{"compound": "AgScTe2", "space_group": "R3m", "method": "r2SCAN+rVV10", "average net Bader charge per Ag atom [e]": 0.17, "average net Bader charge per Sc atom [e]": 1.69, "average net Bader charge per Te atom [e]": -0.93}